DFT results

According to DFT-r2SCAN, P42/mnm SnO$_{2}$ with [Te_Sn] = 1.1×10²¹ cm⁻³ (4.17% of Sn sites) (periodic array of neutral dopants, at the undoped r2SCAN lattice, site symmetry mmm) (remark: not checked against measurements) has a mean nearest-neighbor distance of Te of 2.122 Å, a shortest nearest-neighbor distance of Te of 2.107 Å, a longest nearest-neighbor distance of Te of 2.130 Å, a displacement of Te from the lattice site of 0.00 Å and a mean nearest-neighbor distance of the replaced atom in the undoped host of 2.064 Å.